First-principles data

At the SevenNet-0 (machine-learned potential) level, an Ir atom occupying a Ni lattice site in Ni2In3 [P-3m1] (1 in every 12 substituted) shows a substitutional energy of -0.25 eV.
According to AM05, a Sn atom occupying a Fe lattice site in calcite-type FeBO3 (1 in every 8 substituted) (remark: doubtful: it includes the strain energy of another functional's geometry) has a substitutional energy of -0.60 eV.
At the r2SCAN level, a Ni atom occupying a Ta lattice site in θ-TaN (1 in every 18 substituted) shows a substitutional energy of 3.71 eV.
At the HSE06 level, a Hf atom occupying a Ta lattice site (site 1 of 2) in Bi4Ta2O11 [P-1] (1 in every 4 substituted) (remark: doubtful: two programs disagree under PBEsol) shows a substitutional energy of 0.67 eV.
At the PBEsol level, a Se atom occupying a S lattice site (next to 6 Y) in SrY2S3 [P-3m1] (1 in every 12 substituted) shows a substitutional energy of 0.65 eV.
At the r2SCAN+rVV10 level, a Na atom occupying a Cr lattice site in cubic Laves phase TaCr2 (1 in every 16 substituted) shows a substitutional energy of 4.68 eV.
At the LDA level, As substituting for Te (next to 1 Hg and 3 Zn) in HgZnSTe [P2] (1 in 6) (remark: doubtful: it includes the strain energy of another functional's geometry) shows a substitutional energy of 0.67 eV.
At the MACE-MPA-0 (machine-learned potential) level, a K atom occupying a Sr lattice site in SrCuZn3 [C2/c] (1 in every 6 substituted) shows a substitutional energy of 1.43 eV.
According to PET-OMat-S (machine-learned potential), Pd substituting for Co (next to 8 Si) in VCo3Si5 [I-4m2] (1 in 12) has a substitutional energy of 0.27 eV.
At the LDA level, P substituting for As (site 4 of 4) in In7GaAs4Sb4 [Pm] (1 in 8) (remark: doubtful: it includes the strain energy of another functional's geometry) shows a substitutional energy of 0.04 eV.
At the rev-vdW-DF2 level, a Bi atom occupying a Sn lattice site in Au4Sn3 [I-43d] (1 in every 12 substituted) (remark: doubtful: it includes the strain energy of another functional's geometry) shows a substitutional energy of 0.17 eV.
At the PBEsol level, an As atom occupying a Ti lattice site in δ′-Ti2N (1 in every 20 substituted) shows a substitutional energy of 3.43 eV.
At the r2SCAN level, a Zn atom occupying a Cu lattice site in La2Cu2Ga [C2/m] (1 in every 14 substituted) shows a substitutional energy of -0.18 eV.
At the r2SCAN+rVV10 level, S substituting for O (4-fold site) in HgWO4 [C2/c] (1 in 16) (remark: doubtful: it includes the strain energy of another functional's geometry) shows a substitutional energy of 2.62 eV.
According to MACE-MPA-0 (machine-learned potential), Y substituting for Hf in HfNb2C2 [C2/m] (1 in 7) has a substitutional energy of 1.31 eV.
At the LDA level, Rh substituting for As (6-fold site) in As2Se3 [C2/m] (1 in 12) (remark: doubtful: it includes the strain energy of another functional's geometry) shows a substitutional energy of -0.91 eV.
At the r2SCAN+D3(BJ) level, Se substituting for O in ferroelectric LiNbO3 [R3c] (1 in 24) shows a substitutional energy of 5.42 eV.
At the r2SCAN level, a P atom occupying a N lattice site in LaNiN [P42/mmc] (1 in every 8 substituted) shows a substitutional energy of 1.06 eV.
According to r2SCAN, a Pt atom occupying a Pd lattice site (site 2 of 3) in Ba2Pd4SbBi3 [C222] (1 in every 12 substituted) (remark: doubtful: it includes the strain energy of another functional's geometry) has a substitutional energy of 0.07 eV.
At the r2SCAN+SOC level, a Bi atom occupying a Si lattice site (next to 1 Rh, 1 Si and 7 Y) in Y3RhSi3 [P-1] (1 in every 12 substituted) (remark: doubtful: it includes the strain energy of another functional's geometry) shows a substitutional energy of 0.69 eV.
At the r2SCAN level, Ni substituting for In in In2S3 [R-3c] (1 in 12) shows a substitutional energy of 1.97 eV.
According to vdW-DF-C09, an As atom occupying a Bi lattice site in BiInMn2O6 [R3] (1 in every 4 substituted) (remark: doubtful: it includes the strain energy of another functional's geometry) has a substitutional energy of 1.58 eV.
At the HSE06 level, a Sr atom occupying a Sc lattice site in delafossite ScCuO2 [R-3m] (1 in every 7 substituted) (remark: doubtful: it includes the strain energy of another functional's geometry) shows a substitutional energy of 4.35 eV.
At the r2SCAN level, a P atom occupying a Se lattice site in Hg3Se2Cl2 [I213] (1 in every 8 substituted) (remark: doubtful: it includes the strain energy of another functional's geometry) shows a substitutional energy of 1.73 eV.
According to r2SCAN, Cd substituting for Si in orthorhombic PtSi [Pnma] (1 in 16) has a substitutional energy of 0.21 eV.
According to HSE06+D3(BJ), an Al atom occupying a Ga lattice site (site 4 of 5) in In3Ga5Se6S2 [Pm] (1 in every 10 substituted) (remark: doubtful: it includes the strain energy of another functional's geometry) has a substitutional energy of -0.38 eV.
According to PBEsol, a Ga atom occupying an Al lattice site (site 1 of 2) in InAl3P4 [P-4m2] (1 in every 12 substituted) has a substitutional energy of 0.38 eV.
According to HSE06, a Ga atom occupying an Au lattice site in Au2Pd3Sn2 [C2/m] (1 in every 8 substituted) has a substitutional energy of -0.36 eV.
At the HSE06 level, Fe substituting for Pt (5-fold site) in Sr3Pt4Ga7 [P-1] (1 in 8) (remark: doubtful) shows a substitutional energy of 2.61 eV.
According to PBEsol, a Sn atom occupying a Pb lattice site (site 3 of 3) in Pb3HfZr2O9 [P3m1] (1 in every 9 substituted) has a substitutional energy of 0.04 eV.
At the GAM level, a P atom occupying a S lattice site in a sheet of NbS2 (1 in every 24 substituted) (remark: doubtful: it includes the strain energy of another functional's geometry) shows a substitutional energy of 0.37 eV.
According to r2SCAN, a Sr atom occupying a K lattice site (12-fold site) in K3Zn2F7 [I4/mmm] (1 in every 6 substituted) has a substitutional energy of 0.17 eV.